r2SCAN+rVV10 run on Au3GaSb2 in P-62m finished: integrated solar absorptance A_sol of an optically flat surface = 25 %, LSPR quality factor −ε′/ε″ (λ = 633 nm) = 0.70, optical reflectivity at a wavelength of 633 nm = 72 %, visible light transmittance of a film 10 nm thick = 19 %, difference in %R between polarizations (λ = 633 nm) = 1 points, avg. imaginary dielectric constant from band-to-band transitions (800–2500 nm) = 66.8
r2SCAN+rVV10 run on IBrCl in C2/m finished: ρ = 3.77 g/cm³, decomposition energy (negative if stable) = 88 meV per atom, cohesion energy = 1.52 eV/atom
r²SCAN run on 1T-CoTe2 finished: smallest principal value of the phonon-limited resistivity tensor at 300 K = 21.40 μΩ cm, ratio of the largest to the smallest principal resistivity = 2.42, phonon-limited resistivity at 77 K from the Ziman formula (r2SCAN) = 4.87 μΩ cm, r2SCAN phonon-limited TCR at 300 K = 0.35 % per K, Drude momentum relaxation time at T = 300 K calculated with r²SCAN = 9.4 fs, ħω_p (r²SCAN) = 4.43 eV
r2SCAN+rVV10 run on GaGeSe in P63mc finished: mean atomic volume = 24.1 A^3/atom
r²SCAN run on CaPdPtGe2 in I-4m2 finished: ρ = 8.59 g/cm³, decomposition energy (negative if stable) = 23 meV per atom, cohesion energy = 4.69 eV/atom, density of states at the Fermi energy = 0.49 per eV per atom
r2SCAN, of the electrons alone, at long wavelengths run on ScAlCO in R-3m finished: index of refraction = 2.798, n_max − n_min = 0.295
r2SCAN+rVV10 run on Hf2In3C in P-3m1 finished: spin polarization of the current (negative for minority spin) = 0.0 %, rms group velocity of electrons at the Fermi energy = 9.76 10⁵ m/s, smallest principal plasma frequency = 2.05 eV, electron mean free path–resistivity product λρ_0 = 16.1 10⁻¹⁶ Ω m², ρ_0λ along the optimal transport axis = 11.3 10⁻¹⁶ Ω m², ρλ along the worst axis = 102.5 10⁻¹⁶ Ω m²
GGA-PBEsol run on inverse Heusler Fe2CoAl finished: smallest principal value of the phonon-limited resistivity tensor at 300 K = 12.35 μΩ cm, mean current spin polarization ⟨P⟩ (e-ph scattering only) = 64 %, magnitude of the mean phonon-limited current spin polarization = 64 %, maximum spin polarization of the phonon-limited current over all directions = 64 %
HSE06 run on TiGe2O6 in P42/mnm finished: calculated energy gap = 3.27 eV
r2SCAN+rVV10, averaged at 300 K run on Pb2SeI2 in R-3m finished: avg. m_h* = 0.439 m_0
r2SCAN+rVV10 run on AlNH2 in P3m1 finished: formation energy per atom = -0.71 eV/atom
r²SCAN run on YRu2P2 in I4/mmm finished: formation energy per atom = -1.13 eV/atom
r²SCAN run on KAg4Sb2 in R-3m finished: calculated energy gap = 0.00 eV
r²SCAN run on LaYRu4 in F-43m finished: formation energy per atom = -0.16 eV/atom
r²SCAN run on Ca2C3 in C2/m finished: calculated Kane energy at the minimum direct band gap = 1.91 eV
r2SCAN+rVV10 with independent particles and HSE06's gap, at 150 nm run on Be(BF4)F in Cc, gap: HSE06, wavelength: 150, thickness: 500 finished: real part of the refractive index at 150 nm (provided the direct gap exceeds the photon energy) = 1.39, Δn at 150 nm (for hν < direct E_g) = 0.004
r²SCAN run on CdSnTeO6 in P312 finished: CBM effective mass = 0.28 m_0
PBEsol, fully quasi-harmonic run on NbOs3 in P63/mmc finished: direction-averaged CLTE (PBEsol, full QHA, T = 300 K) = 7.2 ×10⁻⁶ K⁻¹
r2SCAN, for the best-conducting or the mean polarisation run on ScSn3 in Cmcm finished: energy ħω_pl of the lowest plasma resonance (highest-conductivity or mean polarisation) = 14.32 eV
r²SCAN run on NaCaPdH4 in I4mm finished: mean atomic volume = 11.4 A^3/atom
HSE06 run on InVO4 in Cmcm finished: calculated energy gap = 4.71 eV
GGA-PBEsol run on LiTiRuGe in F-43m finished: mean atomic volume = 13.4 A^3/atom
r²SCAN run on CsAlMo2O8 in P-3m1 finished: ρ = 3.66 g/cm³, decomposition energy (negative if stable) = -21 meV per atom, cohesion energy = 5.64 eV/atom
HSE06+D3 run on ScHIBr in Cmc21 finished: total magnetic moment per atom = 0.00 μ_B/atom